Si(111) surface with its remaining dangling bonds terminated by H, reaction SiHCl3(g) → SiCl3* + H* (dissociative adsorption) at two neighbouring top atoms (bare Si and bare Si), 1.15 nm² cell | HSE06-D3(BJ)//r2SCAN+rVV10 (remark: not checked against measurements) | reactant adsorption energy (negative if bound) -0.53 eV | energy of reaction, from isolated reactants to product -2.84 eV